Calculated properties

According to r2SCAN, a Zn atom (bonded to 4 O; 3.48 Å from the defect) at interstitial H (charge -1; as H on metal; nearest metals Zn at 1.5 Å, Zn at 1.8 Å, Zn at 1.9 Å, Zn at 2.9 Å and Zn at 3.4 Å) in a-InGaZnO (In:Ga:Zn = 2:1:3) (remark: such values missed their lab check; a learned potential made the glass; usually not the lowest form at this charge; includes a lasting rearrangement of the glass) has a nuclear quadrupole coupling constant C_Q of ⁶⁷Zn of 25.6 MHz and a quadrupole asymmetry parameter η of 0.63.
At the HSE06 on r²SCAN geometries level, a Zn atom (bonded to 4 O; 3.73 Å from the defect) at an O vacancy (charge +2; the missing O was bonded to 2 In and 1 Zn; nearest metals In at 2.1 Å, Zn at 2.4 Å, In at 3.0 Å, Zn at 3.0 Å and In at 3.2 Å) in amorphous In-Zn oxide (In:Zn = 2:1) (remark: such values missed their lab check; a learned potential made the glass; includes a lasting rearrangement of the glass) shows a nuclear quadrupole coupling constant C_Q of ⁶⁷Zn of 29.4 MHz.
According to r2SCAN, a Zn atom (bonded to 4 O; 2.43 Å from the defect) at interstitial H (charge -1; as a hydroxyl; nearest metals Zn at 2.4 Å, In at 2.5 Å, Zn at 2.7 Å, In at 2.9 Å and In at 3.0 Å) in a-InGaZnO (In:Ga:Zn = 2:1:2) (remark: such values missed their lab check; a learned potential made the glass; it may ionize in a larger cell; metals trap two of the electrons, and in HSE06 such forms are almost never as stable as charge +1) has a nuclear quadrupole coupling constant C_Q of ⁶⁷Zn of -27.0 MHz and a quadrupole asymmetry parameter η of 0.59.
According to HSE06 on r²SCAN geometries, a Zn atom (bonded to 4 O; 3.03 Å from the defect) at interstitial H (charge -1; as H on metal; nearest metals Zn at 1.5 Å, Zn at 2.0 Å, Zn at 2.7 Å, Zn at 2.8 Å and Zn at 3.0 Å) in non-crystalline Ga-Zn oxide of metal composition Ga:Zn = 1:5 (remark: such values missed their lab check; a learned potential made the glass; usually not the lowest form at this charge) has a nuclear quadrupole coupling constant C_Q of ⁶⁷Zn of 27.3 MHz.
At the HSE06 on r²SCAN geometries level, a Zn atom (neighbours O at 1.92, 1.95 and 2.16 Å; H at 1.58 Å; nearest metal Ga at 2.84 Å; 1.58 Å from the defect) at an O vacancy holding one H (charge -1; as H on metal; the missing O was bonded to 2 Ga and 1 Zn; nearest metals Ga at 1.5 Å, Ga at 1.5 Å, Zn at 2.0 Å, Zn at 3.8 Å and In at 3.8 Å) in amorphous InGaZnO4 (remark: such values missed their lab check; a learned potential made the glass; metals trap two of the electrons, and in HSE06 such forms are almost never as stable as charge +1) shows a nuclear quadrupole coupling constant C_Q of ⁶⁷Zn of 35.6 MHz and a quadrupole asymmetry parameter η of 0.42.
At the LAK on r²SCAN geometries level, a Zn atom (bonded to 4 O; 3.95 Å from the defect) at interstitial H (charge -1; as a hydroxyl; nearest metals In at 2.2 Å, Zn at 2.3 Å, Zn at 2.3 Å, Zn at 2.5 Å and Zn at 2.8 Å) in amorphous In-Zn oxide (In:Zn = 1:1) (remark: such values missed their lab check; a learned potential made the glass; it may ionize in a larger cell; metals trap two of the electrons, and in HSE06 such forms are almost never as stable as charge +1) shows a nuclear quadrupole coupling constant C_Q of ⁶⁷Zn of 33.1 MHz.
At the r2SCAN level, a Zn atom (bonded to 4 O; 2.73 Å from the defect) at an O vacancy (charge +2; the missing O was bonded to 1 In, 2 Ga and 1 Zn; nearest metals In at 2.4 Å, Ga at 2.5 Å, Zn at 2.7 Å, Ga at 2.8 Å and Zn at 3.2 Å) in a-InGaZnO (In:Ga:Zn = 1:4:1) (remark: such values missed their lab check; a learned potential made the glass; includes a lasting rearrangement of the glass) shows a nuclear quadrupole coupling constant C_Q of ⁶⁷Zn of 38.9 MHz and a quadrupole asymmetry parameter η of 0.51.
According to LAK on r²SCAN geometries, a Zn atom (bonded to 5 O; to 4 O without the defect; 2.56 Å from the defect) at interstitial H (charge -1; as a hydroxyl; nearest metals Zn at 2.6 Å, In at 2.9 Å, In at 2.9 Å, Ga at 3.0 Å and In at 3.1 Å) in a-InGaZnO (In:Ga:Zn = 3:1:1) (remark: such values missed their lab check; a learned potential made the glass; it may ionize in a larger cell; metals trap two of the electrons, and in HSE06 such forms are almost never as stable as charge +1) has a nuclear quadrupole coupling constant C_Q of ⁶⁷Zn of -10.4 MHz.
At the HSE06 on r²SCAN geometries level, a Zn atom (bonded to 4 O; 3.19 Å from the defect) at interstitial H (charge -1; as H on metal; nearest metals Zn at 1.6 Å, Zn at 1.7 Å, Zn at 2.9 Å, Zn at 3.1 Å and Zn at 3.2 Å) in a-InGaZnO (In:Ga:Zn = 1:3:6) (remark: such values missed their lab check; a learned potential made the glass; usually not the lowest form at this charge; includes a lasting rearrangement of the glass; the sign means little, as η is near 1) shows a nuclear quadrupole coupling constant C_Q of ⁶⁷Zn of -18.1 MHz.
At the r²SCAN with semicore states level, a Zn atom (bonded to 5 O at 1.91 to 2.45 Å) in non-crystalline Ga-Zn oxide of metal composition Ga:Zn = 5:1 (melt-quench model no. 3, without defects) (remark: such values missed their lab check; a learned potential made the glass) shows a nuclear quadrupole coupling constant C_Q of ⁶⁷Zn of 19.4 MHz.
At the LAK on r²SCAN geometries level, a Zn atom (bonded to 4 O at 1.88 to 1.97 Å) in amorphous In-Zn oxide (In:Zn = 1:5) (defect-free, quenched sample 4) (remark: such values missed their lab check; a learned potential made the glass) shows a nuclear quadrupole coupling constant C_Q of ⁶⁷Zn of -11.6 MHz.
At the r2SCAN level, a Zn atom (with a share of the trapped electrons; neighbours O at 1.99, 2.03 and 2.07 Å; nearest metal Ga at 2.49 Å; 1.48 Å from the defect) at an O vacancy with one H 3.6 Å away (charge -1; as H on metal; the missing O was bonded to 3 In and 1 Ga; the metals nearest to the vacant site are Zn at 1.5 Å, Ga at 1.6 Å, In at 2.5 Å, Zn at 2.8 Å and Zn at 3.5 Å) in amorphous In-Ga-Zn oxide (In:Ga:Zn = 3:1:2) (remark: such values missed their lab check; a learned potential made the glass; it may ionize in a larger cell; metals trap two of the electrons, and in HSE06 such forms are almost never as stable as charge +1) shows a nuclear quadrupole coupling constant C_Q of ⁶⁷Zn of -12.3 MHz and a quadrupole asymmetry parameter η of 0.35.
According to LAK on r²SCAN geometries, a Zn atom (bonded to 3 O and 1 H; to 4 O without the defect; 1.82 Å from the defect) at an O vacancy holding one H (charge +1; as H on metal; the missing O was bonded to 2 Ga and 1 Zn; nearest metals Zn at 1.9 Å, Ga at 2.0 Å, Ga at 2.4 Å, Zn at 3.2 Å and Ga at 3.3 Å) in amorphous Ga-Zn oxide (Ga:Zn = 1:2) (remark: such values missed their lab check; a learned potential made the glass) has a nuclear quadrupole coupling constant C_Q of ⁶⁷Zn of -25.8 MHz.
At the LAK on r²SCAN geometries level, a Zn atom (bonded to 4 O; 3.57 Å from the defect) at an O vacancy with one H 2.2 Å away (charge -1; as H on metal; the missing O was bonded to 2 Ga and 2 Zn; the metals nearest to the vacant site are Ga at 1.4 Å, Ga at 1.6 Å, Zn at 2.1 Å, Zn at 2.6 Å and Zn at 2.7 Å) in amorphous Ga-Zn oxide (Ga:Zn = 1:1) (remark: such values missed their lab check; a learned potential made the glass; metals trap two of the electrons) shows a nuclear quadrupole coupling constant C_Q of ⁶⁷Zn of -13.1 MHz.
According to r2SCAN, a Zn atom (neighbours O at 1.87, 1.90, 2.02 and 2.23 Å; nearest metal Zn at 2.86 Å; 2.55 Å from the defect) at an O vacancy (charge +2; the missing O was bonded to 1 In and 3 Zn; nearest metals Zn at 1.8 Å, In at 2.5 Å, Zn at 2.5 Å, Zn at 2.6 Å and In at 3.3 Å) in amorphous In-Zn oxide (In:Zn = 1:2) (remark: such values missed their lab check; a learned potential made the glass; includes a lasting rearrangement of the glass; the sign means little, as η is near 1) has a nuclear quadrupole coupling constant C_Q of ⁶⁷Zn of -33.9 MHz and a quadrupole asymmetry parameter η of 0.96.
At the LAK on r²SCAN geometries level, a Zn atom (bonded to 3 O and 1 H; to 4 O without the defect; 1.76 Å from the defect) at an O vacancy holding two H (charge 0; as two H on metals; the missing O was bonded to 1 In and 2 Zn; nearest metals Zn at 1.9 Å, In at 2.1 Å, Zn at 2.1 Å, Zn at 2.8 Å and Zn at 3.0 Å) in a-InGaZnO (In:Ga:Zn = 5:1:6) (remark: such values missed their lab check; a learned potential made the glass; includes a lasting rearrangement of the glass) shows a nuclear quadrupole coupling constant C_Q of ⁶⁷Zn of -39.4 MHz.
According to LAK on r²SCAN geometries, a Zn atom (bonded to 4 O; 3.07 Å from the defect) at an O vacancy (charge 0; the missing O was bonded to 1 In and 3 Zn; nearest metals Zn at 1.6 Å, Zn at 1.8 Å, Zn at 1.8 Å, In at 2.6 Å and Zn at 3.1 Å) in non-crystalline In-Zn oxide of metal composition In:Zn = 1:3 (remark: such values missed their lab check; a learned potential made the glass; the sign means little, as η is near 1) has a nuclear quadrupole coupling constant C_Q of ⁶⁷Zn of 24.4 MHz.
According to HSE06 on r²SCAN geometries, a Zn atom (bonded to 4 O; 3.92 Å from the defect) at interstitial H (charge -1; as H on metal; nearest metals In at 1.9 Å, Ga at 1.9 Å, Zn at 2.0 Å, Ga at 3.1 Å and Ga at 3.3 Å) in a-InGaZnO (In:Ga:Zn = 1:3:2) (remark: such values missed their lab check; a learned potential made the glass; usually not the lowest form at this charge) has a nuclear quadrupole coupling constant C_Q of ⁶⁷Zn of 25.8 MHz.
According to HSE06 on r²SCAN geometries, a Zn atom (bonded to 5 O; 2.20 Å from the defect) at an O vacancy (charge 0; the missing O was bonded to 2 In, 1 Ga and 1 Zn; nearest metals Ga at 2.2 Å, Zn at 2.2 Å, In at 2.3 Å, In at 2.6 Å and In at 3.0 Å) in a-InGaZnO (In:Ga:Zn = 2:1:1) (remark: such values missed their lab check; a learned potential made the glass; includes a lasting rearrangement of the glass) has a nuclear quadrupole coupling constant C_Q of ⁶⁷Zn of 26.0 MHz.
At the r²SCAN with semicore states level, a Zn atom (bonded to 4 O at 1.92 to 2.09 Å) in amorphous Ga-Zn oxide (Ga:Zn = 2:1) (defect-free, quenched sample 8) (remark: such values missed their lab check; a learned potential made the glass) shows a nuclear quadrupole coupling constant C_Q of ⁶⁷Zn of 23.2 MHz.
According to HSE06 on r²SCAN geometries, a Zn atom (bonded to 4 O and 1 H; to 4 O without the defect; 1.75 Å from the defect) at an O vacancy holding one H (charge -1; as H on metal; the missing O was bonded to 1 Ga and 2 Zn; nearest metals Zn at 1.6 Å, Ga at 1.7 Å, Zn at 2.1 Å, Zn at 3.2 Å and Ga at 3.3 Å) in amorphous In-Ga-Zn oxide (In:Ga:Zn = 1:1:2) (remark: such values missed their lab check; a learned potential made the glass; it may ionize in a larger cell; metals trap two of the electrons, and in HSE06 such forms are almost never as stable as charge +1) has a nuclear quadrupole coupling constant C_Q of ⁶⁷Zn of -8.3 MHz.
According to HSE06 on r²SCAN geometries, a Zn atom (bonded to 4 O; 3.93 Å from the defect) at an O vacancy (charge 0; the missing O was bonded to 1 In, 1 Ga and 1 Zn; nearest metals Ga at 1.4 Å, Zn at 1.6 Å, In at 2.1 Å, Zn at 3.3 Å and Zn at 3.4 Å) in a-InGaZnO (In:Ga:Zn = 5:1:3) (remark: such values missed their lab check; a learned potential made the glass) has a nuclear quadrupole coupling constant C_Q of ⁶⁷Zn of -23.5 MHz.
At the LAK on r²SCAN geometries level, a Zn atom (bonded to 4 O; 3.69 Å from the defect) at interstitial H (charge -1; as a hydroxyl; nearest metals Zn at 2.3 Å, Zn at 2.5 Å, Zn at 2.5 Å, Zn at 2.6 Å and Zn at 2.9 Å) in a-InGaZnO (In:Ga:Zn = 1:1:4) (remark: such values missed their lab check; a learned potential made the glass; metals trap two of the electrons, and in HSE06 such forms are almost never as stable as charge +1; includes a lasting rearrangement of the glass) shows a nuclear quadrupole coupling constant C_Q of ⁶⁷Zn of 8.1 MHz.
At the HSE06 on r²SCAN geometries level, a Zn atom (bonded to 4 O; to 5 O without the defect; 3.56 Å from the defect) at two interstitial H from a split H2 (charge 0; as one H on metal and a hydroxyl; the metals nearest to either H are In at 1.8 Å, In at 2.6 Å, In at 2.6 Å, In at 2.6 Å and In at 2.7 Å) in a-InGaZnO (In:Ga:Zn = 4:1:1) (remark: such values missed their lab check; a learned potential made the glass) shows a nuclear quadrupole coupling constant C_Q of ⁶⁷Zn of 51.4 MHz.